Simulation summary

## Si(001)-(2×1)-Cl surface, reaction H2(g) + Cl* → H* + HCl(g) (exchange with a surface group; the two bonds swap partners) at a surface Si atom, 2.36 nm² slab cell
ωB97M-V//r2SCAN+rVV10 results
remark: not checked against measurements
adsorption energy before reaction (negative if bound): -0.04 eV
reaction energy (from the separated reactants to the separated products): 0.73 eV
reaction energy (from the separated reactants to the adsorbed products, before desorption): 0.60 eV
desorption energy of the gaseous product: 0.13 eV

## α-cristobalite SiO$_{2}$(101) surface with a single-silanol density of 4.9 nm⁻², reaction O-H* + MoCl5 → O-MoCl4* + HCl (first ligand exchange), 1.63 nm² slab cell
r2SCAN+rVV10 results
remark: not checked against measurements
adsorption energy before reaction (negative if bound): -0.96 eV
reaction energy (from the separated reactants to the separated products): -0.53 eV
reaction energy (from the separated reactants to the adsorbed products, before desorption): -1.00 eV
desorption energy of the gaseous product: 0.48 eV